DFT results

Formula  Symmetry  Case  Theory  Remark  Result  lab value
TaWCN  Pmm2  +2% biaxial strain in the (001) plane  optB88-vdW  -  mean density of states in a window of roughly ±0.2 eV centred on EF 0.065 states/eV per atom  -
VWO4  Cmmm  uniaxial strain ∥ [100]: +2.4%  r2SCAN  -  mean density of states in a window of roughly ±0.2 eV centred on EF 0.256 states/eV per atom; spin polarisation in the vicinity of the Fermi level 73.07 %; maximum local spin moment 1.758 Bohr magnetons  -
ordered W0.125Mo0.875  P2/m  +1.2% isotropic strain within the (100) plane  PBE  -  mean density of states in a window of roughly ±0.2 eV centred on EF 0.621 states/eV per atom  -
IrMoTi2  Fm-3m  -  PBEsol  -  mean density of states in a window of roughly ±0.2 eV centred on EF 0.792 states/eV per atom; mean carrier speed at the Fermi energy 4.012 10⁵ m/s  -
Zn3Ge2  P4/mbm  -  PBE  -  mean density of states in a window of roughly ±0.2 eV centred on EF 0.365 states/eV per atom  -
purple plague (Al2Au)  Fm-3m  under 20 GPa  r2SCAN  -  mean density of states in a window of roughly ±0.2 eV centred on EF 0.271 states/eV per atom; mean carrier speed at the Fermi energy 11.41 10⁵ m/s  -
PtTiSi2  Pmn21  ε_biax = +1.5% in the (001) plane, all other strains zero  optB88-vdW  -  mean density of states in a window of roughly ±0.2 eV centred on EF 0.446 states/eV per atom  -
ordered TaW0.5Mo0.5P2  P3m1  -  LDA  -  mean density of states in a window of roughly ±0.2 eV centred on EF 0.430 states/eV per atom  -
NaCl-type SnSb  -  +1.6% isotropic strain within the (001) plane  PBE+D3(BJ)  -  mean density of states in a window of roughly ±0.2 eV centred on EF 0.469 states/eV per atom; mean carrier speed at the Fermi energy 13.07 10⁵ m/s; E_strained − E_unstrained 6.813 meV/atom; half-trace of the in-plane stress tensor (compression negative) 2.214 GPa  -
Al2CuCo  P4/mmm  -  PBE  -  mean density of states in a window of roughly ±0.2 eV centred on EF 0.329 states/eV per atom; mean carrier speed at the Fermi energy 6.244 10⁵ m/s; spin polarisation in the vicinity of the Fermi level 7.16 %; maximum local spin moment 0.556 Bohr magnetons  -
GaInGe  P63/mmc  -  PBEsol  doubtful  mean density of states in a window of roughly ±0.2 eV centred on EF 0.382 states/eV per atom  -
MnSc2SiN4  P-6m2  -  PBE  -  mean density of states in a window of roughly ±0.2 eV centred on EF 0.246 states/eV per atom; spin polarisation in the vicinity of the Fermi level -39.33 %; maximum local spin moment 3.684 Bohr magnetons  -
Cr2TiMoN4  P2/m  -  PBE  -  mean density of states in a window of roughly ±0.2 eV centred on EF 0.495 states/eV per atom; spin polarisation in the vicinity of the Fermi level 19.80 %; maximum local spin moment 2.245 Bohr magnetons  -
Mn2SmSi2  I4/mmm  -3% isotropic strain within the (001) plane  PBEsol  -  mean density of states in a window of roughly ±0.2 eV centred on EF 1.950 states/eV per atom; spin polarisation in the vicinity of the Fermi level 74.22 %; maximum local spin moment 5.340 Bohr magnetons; E_strained − E_unstrained 15.46 meV/atom; half-trace of the in-plane stress tensor (compression negative) -6.013 GPa  -
NiCo2Pt  P4/mmm  -  SCAN  -  mean density of states in a window of roughly ±0.2 eV centred on EF 0.704 states/eV per atom; mean carrier speed at the Fermi energy 3.683 10⁵ m/s; spin polarisation in the vicinity of the Fermi level -59.53 %; maximum local spin moment 2.144 Bohr magnetons  -
tetragonal CsO2  I4/mmm  -2% biaxial strain in the (001) plane  LDA  -  mean density of states in a window of roughly ±0.2 eV centred on EF 2.069 states/eV per atom; mean carrier speed at the Fermi energy 1.127 10⁵ m/s; E_strained − E_unstrained 4.537 meV/atom; half-trace of the in-plane stress tensor (compression negative) -1.888 GPa  -
CdSnHg2S4  Pmmm  -  r²SCAN+rVV10  -  mean density of states in a window of roughly ±0.2 eV centred on EF 0.172 states/eV per atom  -
Ga4CuRu  Pmmm  +1.5% isotropic strain within the (001) plane  r2SCAN  -  mean density of states in a window of roughly ±0.2 eV centred on EF 0.335 states/eV per atom  -
PbGeCS  P3m1  ε_biax = -1.5% in the (0001) plane, all other strains zero  PBE+D3(BJ)  doubtful  mean density of states in a window of roughly ±0.2 eV centred on EF 0.141 states/eV per atom  -
hcp La  P63/mmc  +0.8% isotropic strain within the (0001) plane  revPBE+D3(BJ)  -  mean density of states in a window of roughly ±0.2 eV centred on EF 1.784 states/eV per atom; mean carrier speed at the Fermi energy 3.809 10⁵ m/s; E_strained − E_unstrained 1.022 meV/atom; half-trace of the in-plane stress tensor (compression negative) 0.400 GPa  -
WNbS4  Cm  uniaxial strain ∥ [001]: +2.4%  vdW-DF-C09  -  mean density of states in a window of roughly ±0.2 eV centred on EF 0.453 states/eV per atom  -
white tin (Sn)  -  -1.5% isotropic strain within the (001) plane  PBEsol  -  mean density of states in a window of roughly ±0.2 eV centred on EF 0.451 states/eV per atom; mean carrier speed at the Fermi energy 12.93 10⁵ m/s; E_strained − E_unstrained 4.995 meV/atom; half-trace of the in-plane stress tensor (compression negative) -2.020 GPa  -
Ge2Sb2O5  P-3m1  -  LDA  -  mean density of states in a window of roughly ±0.2 eV centred on EF 0.099 states/eV per atom  -
NiSi  Pmmn  +0.75% isotropic strain within the (001) plane  PBEsol  -  mean density of states in a window of roughly ±0.2 eV centred on EF 0.293 states/eV per atom; mean carrier speed at the Fermi energy 5.713 10⁵ m/s  -
InCuO2  P4mm  -  PBE+D4  -  mean density of states in a window of roughly ±0.2 eV centred on EF 0.386 states/eV per atom  -
AlAuN2  R3m  -  rSCAN  -  mean density of states in a window of roughly ±0.2 eV centred on EF 0.585 states/eV per atom; mean carrier speed at the Fermi energy 2.871 10⁵ m/s  -
ZnMn  Pm-3m  -  PBE  -  mean density of states in a window of roughly ±0.2 eV centred on EF 0.519 states/eV per atom; mean carrier speed at the Fermi energy 3.108 10⁵ m/s; spin polarisation in the vicinity of the Fermi level -29.10 %; maximum local spin moment 2.809 Bohr magnetons  Mn0.50Zn0.50 (alloy, β1, CsCl type, Pm-3m): ordered moment 3.4 μB (for Mn, canted, total Mn moment, neutron diffraction)
AlTa4SiC2  Pm  under 20 GPa  r2SCAN  -  mean density of states in a window of roughly ±0.2 eV centred on EF 0.314 states/eV per atom  -
fcc K  -  -  SCAN  -  mean density of states in a window of roughly ±0.2 eV centred on EF 0.730 states/eV per atom; mean carrier speed at the Fermi energy 8.552 10⁵ m/s  -
Co3PdGeSi3  Pm  -  PBE  -  mean density of states in a window of roughly ±0.2 eV centred on EF 0.350 states/eV per atom  -
PtCu2Al6  I4/mmm  at 3 GPa  LDA  -  mean density of states in a window of roughly ±0.2 eV centred on EF 0.291 states/eV per atom  -
ordered NiGe0.5Si0.5  Pmm2  uniaxial strain ∥ [100]: +1%  r2SCAN  -  mean density of states in a window of roughly ±0.2 eV centred on EF 0.287 states/eV per atom; mean carrier speed at the Fermi energy 6.212 10⁵ m/s  -